compound	symmetry	method	result
K2GeO6H6	R-3	r²SCAN	hole effective mass mh* in the (001) plane 14 m_e; hole effective mass along the c axis 6.1 m_e
CrSe3O8H	Pnma	r²SCAN+U	a-axis hole effective mass 2.4 m_e; hole effective mass along the c axis 3.3 m_e